First-principles data

formula & system & theory & remark & result \\
\hline
non-crystalline InGaZnO$_{4}$ carrying 6.9 OH per nm² of surface & Zn atom (in HOZn; bonded to O, and to 3 O of the surface) of the adsorbed product of the step O-ZnEt* + H2O → O-Zn(OH)* + C2H6 (earlier: ZnEt2 binds at O-H and loses Et as C2H6), adsorbed at a surface density of 0.86 × 10¹⁴ per cm² & HSE06 ΔSCF on r2SCAN+rVV10 geometries & its lab check passed, but had no case like this; one small patch, and a learned potential made the glass; the surface is metastable, as it has a lower form; the product may have lower forms & core-level Zn 2p3/2 binding-energy shift (relative to the substrate's own line) 1.00 eV \\
hydroxyl-terminated wurtzite ZnO(0001) with bridging OH at a surface density of 5.6 nm⁻² & surface Zn atom (bonded to 3 O, and to O of the adsorbate; 1.3 Å below the adsorbate-free surface's top heavy atom) beside intact adsorbed MeOH, adsorbed at a surface density of 0.92 × 10¹⁴ per cm² & r2SCAN ΔSCF on r2SCAN+rVV10 geometries & the slab has an unscreened polarization field; the slab's own field lowers the top's lines by roughly 0.2 eV against the substrate's; a bond of the surface opens & core-level Zn 2p3/2 binding-energy shift (relative to the substrate's own line) 0.58 eV; initial-state part of the Zn 2p3/2 shift (relative to the substrate's own line) 0.38 eV \\